First-principles data

S1 Se3 V2 (P3m1, #156) by PBE+D3(BJ) -> E_f -0.77 eV per atom
Hf1 Si4 Ta1 W2 (Pm, #6) by PBEsol -> E_f -0.34 eV per atom
N2 Sc1 Y1 (Cm, #8) by WC (remark: doubtful: it includes the strain energy of another functional's geometry) -> E_f -1.94 eV per atom
Cd4 Mg3 Se1 Te6 (Cm, #8) by PBE+D3 -> cell volume per atom 33.4 A^3/atom